DFT results

PBEsol, at 300 K with vibrations predicts that D022 niobium trialuminide has an atomic volume at 300 K with phonon contributions (PBEsol) of 15.82 A^3/atom. PBEsol, at 300 K with vibrations predicts that calcium iridium silicide (CaIrSi$_{3}$) [I4mm] has an atomic volume at 300 K with phonon contributions (PBEsol) of 17.28 A^3/atom. r²SCAN gives lithium gold hydride (Li$_{2}$AuH$_{2}$) [I4/mmm] a formation energy of -0.32 eV atom⁻¹. phonons alone in r2SCAN, at 300 K predicts that lanthanum ruthenium arsenide (LaRu$_{2}$As$_{2}$) [I4/mmm] has an electron MFP at 300 K from r²SCAN of 2.0 nm. r2SCAN, from the optical spectrum predicts that the Ca-Au compound Ca$_{2}$Au$_{3}$ [I4/mmm] has an intraband plasma frequency of 4.43 eV. HSE gives the Li-Yb-Bi compound LiYbBi [Pnma] a calculated E$_{g}$ of 0.40 eV. r²SCAN gives CsWF$_{7}$ (cesium heptafluorotungstate(VI)) [Pa$\bar{3}$] a static ε$_{r}$ of 5.4. r2SCAN+rVV10 predicts that zirconium cobalt phosphide (Zr$_{4}$CoP) [P4/mcc] has a formation energy of -0.63 eV atom⁻¹. r²SCAN gives MgLi$_{6}$Br$_{6}$Cl$_{2}$ [Cm] a high-frequency dielectric constant of 2.58, a lowest Γ-point optical vibrational wavenumber of 39 cm^-1 and a highest Γ-point phonon frequency including LO–TO splitting of 410 cm^-1. r2SCAN, static, by perturbation theory gives tetragonal lead titanium oxide a static Kurtz–Perry effective NLO coefficient d$_{KP}$ of 19.97 pm/V and a largest static nonlinear optical coefficient d for parallel polarisations of 23.53 pm/V. isotropic Eliashberg theory in r2SCAN gives the La-Dy-Al-Sn compound La$_{10}$Dy$_{2}$Al$_{3}$Sn [Pm] a superconducting T$_{c}$ within the isotropic approximation to Eliashberg theory of 7.9 K. r2SCAN+rVV10 predicts that the Sr-Ca-Mg-Sn compound Sr$_{2}$CaMgSn$_{2}$ [P4$_{2}$/nmc] has an effective hole mass m$_{h}$* along the direction of largest mass of 7.01 m0, a splitting between the top two valence bands at the VBM of 0.00 eV, a smallest splitting between the lowest and next conduction bands near the conduction band minimum of 0.00 eV, a minimum VB1–VB2 splitting over states near the VBM of 0.00 eV, a heavier-carrier mean m* of 0.41 m0 and an electron vs. hole anisotropy contrast of 10.5. HSE gives cobalt aluminum oxide (CoAlO$_{3}$) [R3c] a calculated E$_{g}$ of 3.89 eV. r²SCAN gives the Sc-Tc-Ag compound Sc$_{2}$TcAg [P4/mmm] a plasma energy ħω_p (r2SCAN) of 4.41 eV, a ρ$_{ph}$(77 K) from Ziman's formula with r2SCAN of 2.59 micro-ohm cm, a r2SCAN relative temperature coefficient of the electron-phonon resistivity, d(ln ρ)/dT, at 300 K of 0.363 % per K, a r2SCAN Drude scattering time τ at 300 K of 15.2 fs, a resistivity anisotropy ρ$_{max}$/ρ$_{min}$ of 3.32 and a lowest principal resistivity ρ$_{min}$ at 300 K (phonon scattering only) of 8.88 micro-ohm cm. r²SCAN gives ScRhPd4H4 [Cmmm] a magnetization M of 0.00 μB/atom. a search for other structures (r2SCAN, from learned potentials' guesses) gives the Lu-Ru-Os compound Lu$_{4}$RuOs [Cmmm] a ΔE from this crystal to the lowest-energy alternative found by structure search of 0.0 meV per atom.